| crystal | space group | system | functional | remark | result | measured |
|---|---|---|---|---|---|---|
| Mg3HgS4 | Cmmm | neutral S-on-Hg antisite, 32-atom cell, from the pure elements | PET-OMAD-S (machine-learned potential) | - | E_form 1.6 eV | - |
| cubic potassium tantalum oxide | - | Na_K center, 1 out of 8 | DD-r2SCANH | - | calculated maximum bandgap in the neighbourhood of the Fermi energy 4.212 eV; calculated gap between the highest occupied and lowest unoccupied levels 4.212 eV | undoped KTaO3 (perovskite, Pm-3m): band gap = 3.6 eV |
| Au₂Pd₆Zr | No. 12 | - | r2SCAN | - | mean density of states in a window of roughly ±0.2 eV centred on EF 0.375 states/eV per atom | - |
| GaCuNb₄C₂ | No. 187 | - | HSE06 | doubtful: it includes the strain energy of another functional's geometry | E_f -0.5 eV/atom | - |
| CsRb2MgBr5 | Immm | neutral Rb-on-Cs antisite, 36-atom cell | HSE06 | - | calculated maximum bandgap in the neighbourhood of the Fermi energy 4.905 eV; calculated gap between the highest occupied and lowest unoccupied levels 4.905 eV | - |
| TlAcSe₂ | No. 166 | (112̄0) facet, thickness t = 13.5 Å | HSE06 | - | surface energy γ 0.6 J/m^2 | - |
| Hg₂SiTe₄ | No. 121 | (101) facet, thickness t = 16.7 Å | r2SCAN | - | surface energy γ 0.1 J/m^2 | - |
| Cd3Zn2S5 | Cm | - | HSE06 | - | Cd–neighbour distance averaged over the 4 closest atoms 2.538 Å | - |
| RhIr₂La₄ | No. 12 | (001) facet, thickness t = 12.6 Å | HSE06 | doubtful: it includes the strain energy of another functional's geometry | surface energy γ 0.7 J/m^2 | - |
| Pd₂PtTe₃Se₃ | No. 156 | Te_Pt⁰ center, 36-atom host supercell, chemical potentials taken from the elemental phases | PBEsol | - | E_form 1.6 eV | - |
| BiZnFr | No. 187 | (112̄0) facet, thickness t = 11.7 Å | r2SCAN | - | surface energy γ 0.3 J/m^2 | - |
| CaSr₂ | No. 139 | (110) facet, thickness t = 14.5 Å | r2SCAN | - | mean nearest-neighbor separation 4.022 Å; slab thickness between the outermost nuclei 11.97 Å; closest atom–atom distance 3.941 Å | - |
| BiRu₂O₆ | No. 162 | Biᵢ⁰ center, 27-atom host supercell, chemical potentials taken from the elemental phases | LDA | doubtful: it includes the strain energy of another functional's geometry | E_form 1.2 eV | - |
| CdTl₂GeS₄ | No. 121 | (100) facet, thickness t = 3.8 Å | r2SCAN | - | CBM depth below vacuum 4.6 eV | - |
| Ag₅CdY₃Sr₆ | No. 26 | mid pair | CHGNet 0.3.0 (machine-learned potential) | doubtful: it relaxed to a cell whose proportions differ from the given one's by over 8% | pair interaction energy E_int (negative values indicate attraction) -0.036 eV | - |
| GaFe₅ | No. 12 | (110) facet, thickness t = 10.4 Å | HISS | - | magnetic moment 2.4 μB per atom | - |